Calculations on orthorhombic hafnium cobalt silicide (HfCoSi) [#62] with HISS yield an electronic density of states near the Fermi level (within about 0.4 eV) of 0.477 states/eV per atom.

With PBEsol+SOC, we obtain for neutral interstitial O (O_i) in rhombohedral barium strontium vanadium oxide (Ba2SrV2O8) [#166] (26-site supercell) a M_tot per cell of 2 μ_B, a largest local spin magnetic moment μ_spin of 1.028 μ_B and a magnitude of the largest atomic orbital magnetic moment of 0.001 μ_B.

With r²SCAN+SOC, we obtain for a neutral Pt vacancy (V_Pt) (next to 12 Pt) in tetragonal Mo-Pt compound MoPt3 [#123] (36-site supercell) an electronic density of states near the Fermi level (within about 0.4 eV) of 0.840 states/eV per atom.

With N12-SX, we obtain for the (010) surface plane of monoclinic potassium calcium tin sulfide (K2CaSn2S4) [#12] (6.0 Å thick film) a calculated minimum direct band gap of 2.737 eV.

With N12, we obtain for orthorhombic Sr4SiGeO8 [#65] a bulk modulus B of 133 GPa.

Calculations on a substitutional Cr atom (Cr_Au) in bcc gold (dopant: Cr, 12.5%) with WC yield an electronic density of states near the Fermi level (within about 0.4 eV) of 0.377 states/eV per atom, a spin polarization near EF of 37.55 %, a M_tot per cell of 4.195 μ_B and a largest local spin magnetic moment μ_spin of 3.676 μ_B.

With HSE06, we obtain for monoclinic FeSbSe [#14] a calculated band gap of 1.17 eV.

With r2SCAN, we obtain for an Al-for-Fe substitution (Al_Fe) in hexagonal manganese iron silicide (MnFeSi) [#189] (dopant: Al, 11.1%) an electronic density of states near the Fermi level (within about 0.4 eV) of 0.416 states/eV per atom, a spin polarization near EF of -47.26 %, a M_tot per cell of 41.4 μ_B and a largest local spin magnetic moment μ_spin of 3.240 μ_B.